Simulation summary

Bi on Ga's site in ZnInGaO4 (space group R3m) was studied in r²SCAN, where its distance from the Bi atom to its nearest neighbour, O (charge +2) equals 2.04 Å, its displacement of the Bi atom from the lattice site (charge +2) equals 0.03 Å, its distance from the Bi atom to its nearest neighbour, O (charge +1) equals 2.12 Å, its displacement of the Bi atom from the lattice site (charge +1) equals 0.04 Å, its distance from the Bi atom to its nearest neighbour, O (charge 0) equals 2.19 Å and its displacement of the Bi atom from the lattice site (charge 0) equals 0.06 Å.